[DFT (r2SCAN)] Cu at the (11-23)[1-100] symmetric tilt grain boundary of hcp Ru, Ru-site substitution, d = 1.7 Å from the GB plane, GB area per solute 0.83 nm² (remark: this method missed its lab check): segregation energy from a substitutional site in bulk Ru (negative if bound) = -0.44 eV